formula & space group & case & method & remark & substitution energy E$_{sub}$ [eV] \\
\hline
Mg$_{3}$Cd$_{3}$Zn$_{2}$Se$_{8}$ & #81 & cadmium-site indium (site 2 of 2), 1-in-6 replacement & SevenNet-l3i5 (machine-learned potential) & - & 0.15 \\
Ta$_{3}$B$_{4}$ & #71 & boron-site bromine (3-fold site), 1-in-20 replacement & HSE06 & doubtful: it includes the strain energy of another functional's geometry & 11.59 \\
tetragonal BaGe$_{2}$PdSi & I4mm & arsenic substitutional on germanium (As$_{\mathrm{Ge}}$), 1 in every 10 substituted & PBEsol & doubtful & -0.18 \\
Ca$_{2}$Zn$_{3}$Ga$_{4}$Si & #21 & gallium-site tin (site 3 of 3), 1-in-12 replacement & r2SCAN & - & 0.66 \\